DFT results

Formula; Space group; System; Theory; Remark; Substitutional energy [eV]
Cd7Se5Te2; R3m; In substituting for Cd (site 7 of 7), 1 in 21; hybrid DFT (HSE06); doubtful: it includes the strain energy of another functional's geometry; 0.98
La2PtN2; I4/mmm; C substituting for N, 1 in 10; PET-OMat-S (machine-learned potential); -; 2.77
Zr6B2CS3; P-1; Cl substituting for S (site 1 of 2), 1 in 9; PET-OMat-S (machine-learned potential); -; 0.77
cubic cesium thorium chloride Cs₂ThCl₆; Fm3̄m; Ba_Cs, 1-in-8 replacement; DFT (r2SCAN); -; 1.12
delafossite AgInO₂; -; As_In, 1-in-7 replacement; DFT (r2SCAN); -; 2.72
Zr₃AlC₂ MAX phase; -; In_Zr (6-fold site), 1-in-18 replacement; SevenNet-l3i5 (machine-learned potential); -; 4.91
willemite-type Zn₂GeO₄; -; Cu_Zn (site 1 of 2), 1-in-12 replacement; hybrid DFT (HSE06); doubtful: it includes the strain energy of another functional's geometry; 2.27
TaGeTe₄; -; Bi_Ge in a sheet, 1-in-6 replacement; DFT (LDA); doubtful: it includes the strain energy of another functional's geometry; 0.68
MgPd2Ag; P4/mmm; Li substituting for Pd, 1 in 16; rev-vdW-DF2; doubtful: it includes the strain energy of another functional's geometry; -0.14
sulphotsumoite (Bi₃Te₂S); -; Si_Bi (next to 3 Bi), 1-in-18 replacement; PET-OMat-S+D3(BJ) (machine-learned potential); -; 1.05
monoclinic intermetallic Ca₂Zn₃In; Cm; Hg_In, 1-in-4 replacement; DFT (r2SCAN); -; 0.05
rhombohedral gallium oxide Ga₂O₃; R3m; Si_Ga (5-fold site), 1-in-14 replacement; TM; doubtful: it includes the strain energy of another functional's geometry; -1.21
ScAlN2; C2/m; Si substituting for Al (site 3 of 3), 1 in 8; DFT (r2SCAN); -; 2.30
orthorhombic calcium vanadium nitride Ca₃VN₃; Cmcm; Pb_V, 1-in-4 replacement; PET-OMat-S (machine-learned potential); -; 4.22
rhombohedral ScCuO₂; -; Ge_Cu, 1-in-7 replacement; SevenNet-0+D3(BJ) (machine-learned potential); -; -0.13
cubic intermetallic NbCoCuIn; F4̄3m; Ru_Co, 1-in-8 replacement; DFT (r2SCAN); -; -0.23
monoclinic Cu₂HgSnS₃Se; Cm; Cl_Se, 1-in-4 replacement; PET-MAD-S 1.6 (machine-learned potential); -; -0.05
cubic intermetallic HfWCr₄; F4̄3m; Mn_Cr, 1-in-16 replacement; DFT-PBEsol; -; -0.14
tetragonal intermetallic YAuBi₂; P4/mmm; Sn_Bi, 1-in-16 replacement; DFT-PBEsol; -; -0.19
rhombohedral intermetallic MgNi₄Ga₃; R3̄m; Al_Ga (8-fold site), 1-in-12 replacement; DFT (r2SCAN); -; -0.57
spinel ZnGa₂O₄; -; Ti_Zn, 1-in-4 replacement; BEEF-vdW; doubtful: it includes the strain energy of another functional's geometry; -0.60
YCu4Ga6; P-6m2; Cd substituting for Ga (12-fold site), 1 in 18; DFT-PBEsol; -; 0.31
3R graphite (C); -; Ge_C, 1-in-64 replacement; DFT (LDA); doubtful: it includes the strain energy of another functional's geometry; 5.64
monoclinic potassium sodium copper arsenide K₃NaCu₂As₂; Pm; Mg_Na, 1-in-4 replacement; DFT-PBEsol; doubtful; 0.74